Calculated properties

We ran r2SCAN+rVV10 on S/Ir(111) with 3.9 S atoms nm⁻² adsorbed on the originally clean surface (periodic surface cell, 0.76 nm² in area) (remark: from a provisional projection) and found that its mean ICOHP per S–Ir bond for S adsorbed in an fcc hollow and coordinated to 3 Ir is -3.40 eV and its mean sulfur–iridium bond order from ICOBI for added sulfur bound to 3 iridium atoms in a face-centered cubic hollow site is 0.55.